First-principles data

Q: What does r²SCAN give for ScAlCO [R-3m, no. 166]?
A: The strain at the best match to Si(111) that keeps its symmetry is 2.0 %, the smallest cell that fits Si(111) within 2% is 39 Å², the strain at the best simple match to Si(111) that keeps its symmetry is 17.7 % and the strain at the best simple match to Si(111) is 17.7 %.